Simulation summary

| Crystal | Symmetry | System | Theory | Remark | Result |
|---|---|---|---|---|---|
| Si2CGe | P-4m2, no. 115 | +2% uniaxial deformation along [110] | LAK | - | E(ε) − E(0) 3.815 meV/atom; applied uniaxial stress (σ > 0 for tension) 4.088 GPa |
| WVO4 | Pmma | -0.5% uniaxial strain along [100] | DFT (PBE) | - | average volume per atom 17.4 Å^3/atom |
| ordered Ge0.75Si0.25O2 | R-3, no. 148 | (0001)-plane biaxial strain: +1.2% | MACE-MPA-0 (machine-learned potential) | - | average volume per atom 8.8 Å^3/atom |
| ordered Ge0.125Si0.875 | C2/m, no. 12 | (010)-plane biaxial strain: -0.75% | r2SCAN meta-GGA | - | theoretical Eg 0.66 eV |
| rock-salt YP | - | - | MACE-MPA-0 (machine-learned potential) | - | G_VRH 62.25 GPa; isotropic Young's modulus in the Voigt–Reuss–Hill (VRH) scheme 152.8 GPa; second-order elastic constant C11 215.4 GPa; second-order elastic constant C12 32.50 GPa; second-order elastic constant C44 47.90 GPa |
| ordered CoGe0.5Si0.5 | P21, no. 4 | under +1.8% shear between [010] and [100] | DFT (PBE) | - | E(ε) − E(0) 1.202 meV/atom; shear stress 1.848 GPa |
| CuAg3Co2 | P2/m, no. 10 | under 4.5 GPa pressure | DFT (PBEsol) | - | density of states N(E) averaged over approximately EF ± 0.2 eV 0.919 states/eV per atom; spin polarization near the Fermi level -67.39 %; maximum local spin moment 1.682 Bohr magnetons |
| PtZrSe4 | P-3m1, no. 164 | - | WC | doubtful: it includes the strain energy of another functional's geometry | ΔEf -0.87 eV per atom |